At the PET-OMat-S+D3(BJ) (machine-learned potential) level, Cd₂InKS₂Se₂ (Fmm2) shows a Voigt–Reuss–Hill shear modulus of 7.98 GPa, a Hill-averaged Young's modulus of 21.90 GPa, a Hill-averaged Poisson ratio of 0.373, a vL (polycrystal) of 2.978 km/s, a transverse sound velocity vt of the polycrystalline aggregate of 1.342 km/s and a Debye temperature derived from elastic moduli of 148.1 K.